{"formula": "hydroxylated monoclinic HfO2 (-111) facet with 2.3 terminal OH and 2.3 μ-OH groups per nm²", "case": "F atom (in ClF, which has no bond to the surface; bonded to Cl; accepting an H bond from O) of reacted ClF3 (split into ClF2 (on Hf) and F (on Hf)), adsorption density 0.76 nm⁻²", "xc": "HSE06 ΔSCF on r2SCAN+rVV10 geometries", "remark": "not checked against measurements; other products may be lower; less sure, as electrons probably drifted into a level that the hole pulls down", "core-level F 1s binding-energy shift (relative to F bonded to Cl in gaseous ClF3, the mean over its unlike such atoms) [eV]": -2.72}
{"formula": "bare Co(0001)", "case": "F atom (bonded to 3 Co of the surface) of the adsorbed product of the step MoF6 → MoF5* + F*, coverage 1.19 per nm²", "xc": "RPBE ΔSCF on r2SCAN+rVV10 geometries", "remark": "not checked against measurements; the product may have lower forms", "core-level F 1s binding-energy shift (relative to F bonded to Mo in gaseous MoF6, after adding the adsorbate-free surface's work function) [eV]": -4.41}
{"formula": "clean C54-TiSi2(001) slab", "case": "F atom (bonded to C; one of 2 alike) of intact adsorbed CHF3, adsorption density 0.64 nm⁻²", "xc": "RPBE ΔSCF on r2SCAN+rVV10 geometries", "remark": "not checked against measurements; the thin slab distorts; the surface is metastable, as it has a lower form", "core-level F 1s binding-energy shift (relative to F bonded to C in gaseous CHF3, after adding the adsorbate-free surface's work function) [eV]": -1.36}
{"formula": "amorphous Al2O3 bearing 7.2 OH groups per square nanometer", "case": "F atom (bonded to Si, and to Al of the surface) of intact adsorbed SiMe3F, adsorption density 0.90 nm⁻²", "xc": "PBEsol ΔSCF on r2SCAN+rVV10 geometries", "remark": "not checked against measurements; one small patch, and a learned potential made the glass; the surface is metastable, as it has a lower form", "core-level F 1s binding-energy shift (relative to F bonded to Si in gaseous SiMe3F) [eV]": 0.72}
{"formula": "pristine TiN (100) facet", "case": "F atom (bonded to W, and to Ti of the surface; one of 4 alike) of intact adsorbed WF6, adsorption density 0.86 nm⁻²", "xc": "RPBE ΔSCF on r2SCAN+rVV10 geometries", "remark": "not checked against measurements", "core-level F 1s binding-energy shift (relative to F bonded to W in gaseous WF6, after adding the adsorbate-free surface's work function) [eV]": -5.79}
{"formula": "clean Ru(0001)", "case": "F atom (bonded to C, and to Ru of the surface; F-C 1.48 Å, F-surface Ru 2.24 Å) of intact adsorbed hexafluorobutadiene, adsorption density 0.99 nm⁻²", "xc": "PBEsol ΔSCF on r2SCAN+rVV10 geometries", "remark": "not checked against measurements", "core-level F 1s binding-energy shift (relative to F bonded to C in gaseous C4F6, 1.31 Å from its heavy neighbour, after adding the adsorbate-free surface's work function) [eV]": -4.34}
{"formula": "a-SiO2 (4.1 Si-CH3/nm²)", "case": "F atom (bonded to Si of the surface) of reacted ClF3 (split into ClF (with no bond to the surface), CH3F (with CH3 from the slab, with no bond to the surface) and F (on Si)), adsorption density 0.69 nm⁻²", "xc": "r2SCAN ΔSCF on r2SCAN+rVV10 geometries", "remark": "not checked against measurements; one small patch, and a learned potential made the glass; other products may be lower", "core-level F 1s binding-energy shift (relative to F bonded to Cl in gaseous ClF3, the mean over its unlike such atoms) [eV]": -0.89, "initial-state part of the F 1s shift (relative to F bonded to Cl in gaseous ClF3, the mean over its unlike such atoms) [eV]": -1.12, "final-state (screening) part of the F 1s shift (relative to F bonded to Cl in gaseous ClF3, the mean over its unlike such atoms) [eV]": 0.23}
{"formula": "monoclinic ZrO2", "case": "(F_O + H_i) complex, charge 0, on the O site with 3 Zr at 2.05 to 2.16 Å, atom: F with 3 Zr at 2.17 to 2.31 Å and 6 O at 2.54 to 2.81 Å, part of the defect", "xc": "r2SCAN ΔSCF", "remark": "such values missed their lab check, which had only other elements", "core-level F 1s binding-energy shift (relative to F on O's site at charge +1) [eV]": -0.55, "initial-state part of the F 1s shift (relative to F on O's site at charge +1) [eV]": -0.43, "final-state (screening) part of the F 1s shift (relative to F on O's site at charge +1) [eV]": -0.12}